Simulation summary

[HSE06-D3(BJ)//r2SCAN+rVV10] otherwise H-covered Si(110), reaction Si2H5* + H* → SiH2* + SiH4(g) (elimination from an adsorbed fragment; the group's SiH3 leaves with the other site's H, and its Si atom bonds to that site) at two bonded surface atoms (Ge-Si2H5 and Ge-H), 1.25 nm² cell (remark: its k-points omit Γ, so the gap may be too wide): E_LUMO of the reacted slab vs. vacuum (any gas-phase product removed) = -2.99 eV
[LAK on r2SCAN geometries] amorphous 4:2:3 indium-gallium-zinc oxide, In atom (bonded to 5 O at 2.09 to 2.18 Å), defect-free, quenched sample 1 (remark: such values missed their lab check, which had only other elements; a learned potential made the glass): ¹¹⁵In nuclear quadrupole coupling constant (C_Q) = 200 MHz
[transition-state theory on r2SCAN+rVV10] amorphous SiO₂ surface with an OH density of 4.1 nm⁻², reaction O-H* + HfCp(OMe)3 → O-Hf(C5H5)(OMe)2* + MeOH (HfCp(OMe)3 = (cyclopentadienyl)trimethoxohafnium) at a full inhibitor layer of bis(dimethylamino)dimethylsilane (bound by SiMe2(NMe2)2 + H* → SiC4H12N* + C2H7N; 2.1 per nm²), 1.45 nm² cell, gas at 10 Pa (remark: not checked against measurements; one patch of a glass that a learned potential made; the slab has a lower form; with estimated vibrations): log10 of the net rate per site in s⁻¹ at 150 °C, ignoring competing reactions = -4.8, log10 of the net rate per site in s⁻¹ at 250 °C, ignoring competing reactions = -5.0, log10 of the net rate per site in s⁻¹ at 350 °C, ignoring competing reactions = -5.2
[rev-vdW-DF2] CHCHCHCHCC adsorbed on Mo(111): Bader charge on the adsorbate (net) = -2.27 e, work function shift on adsorption at 1 adsorbate per 1.2 nm² = -0.15 eV, harmonic ν_max of the adsorbate = 3040 cm^-1
[LC-ωPBE-D3(BJ)/SMD//B3LYP-D4] the aqueous cleavage of the Si-O bond of Si(OSiH3)2(NH2)-OSiH3 (a cluster model of silicon oxynitride) by acid hydrolysis with H3O⁺, 3 further explicit waters, etchant at 1 mol/L, associative path (remark: this method missed its lab check): Gibbs free energy of the reactant complex relative to the separated reactants at 25 °C = 5.1 kJ mol⁻¹, relative Gibbs energy of TS1 (Si-O formation, 25 °C, separated reactants taken as zero) = 19.0 kJ mol⁻¹, free-energy difference at 25 °C (first intermediate, an adduct, minus separated reactants) = 2.8 kJ mol⁻¹, Gibbs free energy of the second transition state (H transfer) relative to the separated reactants at 25 °C = 11.3 kJ mol⁻¹, relative Gibbs energy of the adduct INT2 (25 °C, separated reactants as zero) = 8.7 kJ mol⁻¹, ΔG(INT3, adduct) vs. separated reactants at 25 °C = 15.2 kJ mol⁻¹
[r2SCAN meta-GGA] c-silicon, B–Mn complex (B_Si–Mnᵢ), in its lowest form at each charge: defect relaxation volume for q = 0 = -11.7 Å³, lower bound over defect orientations of the formation energy change per unit tensile biaxial strain in the (001) plane, defect charge 0 = 76 meV/%, biaxial strain coefficient of the defect formation energy ((001) plane, tensile positive), highest value over all orientations, charge state 0 = 96 meV/%, strain derivative of the defect formation energy for uniaxial stress along [110] (tensile strain positive), charge state 0, minimum over defect orientations = 25 meV/%, rate of change of the formation energy with uniaxial-stress tensile strain along [110], q = 0, highest value over orientations = 54 meV/%
[RPBE//r2SCAN+rVV10] surface site with coordination number 5 on α-AlF₃(011̄2), ligand transfer F* + SiCl4 → Cl* + SiFCl3, which hands Cl to a top Al atom (originally bonded to 5 F), 1.92 nm² cell (remark: r2SCAN+rVV10 missed its lab check on barriers; the ligand ends on another atom; this method's largest rise lies between other states): maximum energy climb along the path through desorption, from any state to a later one = 1.22 eV
[LC-ωPBE-D3(BJ)/SMD//B3LYP-D4] aqueous reaction Si(OH)₃-NH₂ + NH₂O⁻ (Si–N scission, SiN_x cluster model), 3 further explicit waters, etchant at 1 mol/L, associative path (remark: this method missed its lab check): Gibbs free energy of the reactant complex relative to the separated reactants at 25 °C = -18.6 kJ mol⁻¹, relative Gibbs energy of TS1 (Si-O formation, 25 °C, separated reactants taken as zero) = 20.7 kJ mol⁻¹, free-energy difference at 25 °C (first intermediate, an adduct, minus separated reactants) = 11.6 kJ mol⁻¹, Gibbs free energy of the second transition state (H transfer) relative to the separated reactants at 25 °C = 24.2 kJ mol⁻¹, relative Gibbs energy of the adduct INT2 (25 °C, separated reactants as zero) = 4.7 kJ mol⁻¹, Gibbs energy ΔG of transition state 3 (hydrogen transfer step) with respect to infinitely separated reactants at 25 °C = 5.9 kJ mol⁻¹
[CCSD(T)//ωB97X-D3(BJ)] reaction SCl₃(g) + e⁻ → SCl₂(g) + Cl⁻(g) (remark: not checked against measurements): Eth (thermochemical, 0 K) = -2.92 eV
[r2SCAN+rVV10 + transition-state theory with a kT/h prefactor] a Si dangling bond (backed by two Ge and one Si) near the interface of HfO2/SiO2 on Si0.75Ge0.25(001) strained to Si, 0.6 Å into the Si0.75Ge0.25 from interface 4, the lower (001) face of Si0.75Ge0.25 against SiO2, total charge 0, reaction: Si-H + HF → Si-F + H2 (remark: one path at one site in one model; not checked against measurements): order of magnitude, log10(k/s⁻¹), of the forward rate with zero-point vibrational energy correction at 125 °C = -6.4, order of magnitude, log10(k/s⁻¹), of the forward rate with zero-point vibrational energy correction at 400 °C = 1.7
[r2SCAN meta-GGA] MoSi2 (I4/mmm), Pt migration by the interstitial mechanism: m_Pt at the TS = 0.0 Bohr magnetons, saddle-point relaxation volume = 32.0 Å³, shortest Pt–Si separation in the transition-state geometry = 2.26 Å, shortest Pt–Mo separation in the transition-state geometry = 2.59 Å
[ωB97M-V//ωB97X-D3(BJ)] electron-impact polar dissociation of Zn(NiPr₂) gas to NiPr₂⁻ + Zn⁺ (remark: not checked against measurements): Eth (thermochemical, 0 K) = 9.14 eV